First-principles data

1. tetragonal AsCuGa₂Se₂ in I4̄m2, tetragonal, electrons in the conduction band: r2SCAN + spin-orbit coupling (remark: The undoped crystal's own electrons and holes change the coefficient by 10 μV/K or more up to 10¹⁸ per cm³ at 600 K and up to 10¹⁹ at 900 K, and the second set's often at heavier doping and lower temperature too. Those values hang on the gap, and on giving electrons and holes the same relaxation time. r2SCAN usually makes a gap too narrow. HSE06 gives these bands a gap of 0.82 eV) S (900 K, doping 1e+18 cm⁻³) -97 uV/K, S (900 K, doping 1e+19 cm⁻³) -127 uV/K, S (900 K, doping 1e+20 cm⁻³) -123 uV/K